First-principles data

1. cubic IrPdCuGa (F-43m), neutral palladium vacancy defect, 32-atom cell: HISS density of states within about 0.4 eV of the Fermi level 0.238 states/eV per atom